Within hybrid DFT (HSE06), the V_P-F complex near the interface of Al₂O₃ on In-terminated InP(001) (InP side, 2.0 Å from interface 1, i.e. the upper (001) face of InP with cation termination meeting Al₂O₃) (remark: one site in one model; includes a wider rearrangement of the stack; its depth differs with its charge; this method missed its lab check) is found to have a Fermi level position above the InP VBM where the stable charge state changes between +2 and 0 of 0.42 eV.
a P vacancy near the interface of HfO2 on In-terminated InP(001) (2.0 Å into the InP from interface 2, the lower cation-terminated (001) face of InP against HfO2, at a site bonded to 4 In) was studied in TASK (remark: one site in one model; the defect moves or rebonds away from this site; includes a wider rearrangement of the stack; not converged with the cell's size; the same calculation in HSE06 missed its lab check), where its Fermi level position above the InP VBM where the stable charge state changes between -1 and -3 equals 1.62 eV.